DFT results

According to PBE+D3, GaSb (biaxial ε_∥ = -0.75%, (110) plane) has a V/N of 29.0 Å^3/atom.

At the PET-OMAD-S (machine-learned potential) level, rhombohedral AgSbTe2 in R-3m shows a polycrystalline shear modulus in the Voigt-Reuss-Hill approximation of 21.59 GPa, a modulus of elasticity (Hill average) of 57.13 GPa, an elastic stiffness c11 of 84.67 GPa, an elastic stiffness c12 of 37.31 GPa, an elastic stiffness c13 of 43.45 GPa and an elastic stiffness c33 of 67.22 GPa.